Simulation summary

[r2SCAN] monoclinic HfO2, N_O-H_i pair, 3-coordinate O site, mean O–Hf bond length 2.08 Å, spin-only moments 0 μB (charge +2) and 1 μB (charge +1) (remark: one charge is never the lowest (negative U); one vibration describes it poorly; the host also self-traps holes; from an extrapolated curve; such barriers missed their lab check, and real ones can be far lower): Marcus barrier for hole capture in charge state +1 = 0.37 eV